DFT results

When Ga2ScY (Amm2, orthorhombic) is calculated with DFT (PBEsol), the bulk modulus is 77 GPa.
When PdZr2Sb3 (P-4m2, tetragonal) (+3% biaxial strain in the (001) plane) is calculated with HSE06 hybrid DFT, the lowest optical phonon at the zone centre (negative if imaginary) is 46.53 cm⁻¹.
When Al3GaP2As2 (Pmm2, orthorhombic) (at 1.5 GPa) is calculated with DFT (PBEsol), the volume is 21.2 Å³ per atom.
When MgHgC4N4S4 (I-4) is calculated with HSE06 hybrid DFT (remark: doubtful: it includes the strain energy of another functional's geometry), the formation energy is -0.04 eV per atom.
When Ge4S2SeTe (Cm, monoclinic) is calculated with HLE16, the calculated smallest direct gap is 0.728 eV.
When GaLaCaSi (Amm2, orthorhombic) is calculated with r2SCAN meta-GGA, the lattice constant a is 4.094 Å, the lattice constant b is 4.557 Å, the lattice constant c is 11.16 Å, the density is 4.418 g/cm³, the mean distance to the nearest neighbour is 2.860 Å and the mean distance from Ga to its 2 nearest neighbours is 2.562 Å.
When InIr2Sr2Si (P4mm, tetragonal) is calculated with rev-vdW-DF2, the formation energy is -0.45 eV per atom.
We ran r2SCAN meta-GGA on TlYGeBr6 (P312, trigonal) and found that its hole mass (harmonic mean over directions) is 1.759 m_e.
When C49 TiSi2 (Cmcm) is calculated with r2SCAN meta-GGA (remark: without LO-TO splitting), the highest zone-center phonon frequency is 474 cm⁻¹.
When Au3AgLi4O4 (C2/m, monoclinic) is calculated with DFT (PBEsol), the density is 8.870 g/cm³, the mean distance to the nearest neighbour is 2.083 Å, the lattice constant a is 10.80 Å, the lattice constant b is 5.665 Å, the lattice constant c is 5.372 Å and the β of the conventional cell is 115.8 °.
We ran SevenNet-l3i5 (machine-learned potential) on AlTl2NaF6 (Fm-3m, cubic) and found that its formation energy is -2.80 eV per atom.
We ran rVV10 on TlSnSe3 (P-31m) (remark: without LO-TO splitting) and found that its highest zone-center phonon frequency is 215 cm⁻¹.
We ran optB88-vdW on Ga3AgSr2 (Pmm2, orthorhombic) (remark: doubtful: it relaxed to a cell whose proportions differ from the given one's by over 8%) and found that its formation energy is -0.48 eV per atom.
When Sc2LaCs3S6 (Cm, monoclinic) is calculated with r2SCAN meta-GGA, the lowest optical phonon at the zone centre (negative if imaginary) is 56.53 cm⁻¹, the mean electronic relative permittivity is 4.983 and the long-wavelength refractive index (mean over directions) is 2.232.
We ran vdW-DF2 on In2Ag4La (I4/mmm, tetragonal) and found that its volume is 24.8 Å³ per atom.
When AgBa2LiAs2 (P-6m2, hexagonal) is calculated with HSE06 hybrid DFT, the calculated band gap is 1.10 eV.